DFT results

1. CaYb(CN2)Cl2 [Cm]: r2SCAN shifted to the HSE06 gap refractive index at 589 nm (at 26° from c) 1.85, refractive index at 589 nm (along b) 1.87, refractive index at 589 nm (at 18° from a) 2.11
2. YScAs [I4/mmm]: DFT-r2SCAN unscreened plasma energy of free electrons 2.98 eV, least unscreened plasma energy over polarisations 2.22 eV, lowest plasmon 15.99 eV, sunlight absorbed by an opaque piece 58 %, daylight through a 10 nm film 48 %, width of hyperbolic range 0.00 eV